Simulation summary

[r²SCAN] Ruddlesden–Popper Sr3V2O7: V/N = 12.4 A^3/atom